Computed values

* ZrTe₂ (zirconium ditelluride) (P3̄m1), neutral point defect V_Zr, 27-atom cell, Te-rich growth conditions: DFT-LDA ΔE_f 1.75 eV